{"formula": "an O vacancy with added F near the interface of amorphous HfO2 on amorphous InGaZnO4", "case": "1.1 Å into the amorphous HfO2 from interface 1", "xc": "r2SCAN", "remark": "one site in one model; a nearby site is lower; a lower state of another sort isn't counted; a lower structure may be missing; includes a wider rearrangement of the stack; not checked against measurements", "fluorine binding energy with respect to interstitial F 5.5 Å into amorphous HfO₂ (positive = bound), Fermi level at the valence-band maximum of amorphous InGaZnO₄ [eV]": 1.10, "binding energy relative to interstitial F 5.5 Å into amorphous HfO₂, bound positive, midgap Fermi level of amorphous InGaZnO₄ [eV]": 2.61, "EB, positive when bound, relative to interstitial F 5.5 Å deep in amorphous HfO₂, EF = E_CBM of amorphous InGaZnO₄ [eV]": 2.97}